{"formula": "F-terminated β-Ga2O3(010) (11.6 F/nm²)", "case": "reaction GaBr* + F* + HBr(g) → GaBr2* + HF(g) at a top Ga atom (originally bonded to 3 F and 2 O), periodic surface cell, 1.37 nm² in area", "xc": "ωB97M-V//r²SCAN+rVV10", "remark": "not checked against measurements; a state may be metastable; the surface is metastable, as it has a lower form", "reaction energy ΔE for taking up the ligand [eV]": -0.01}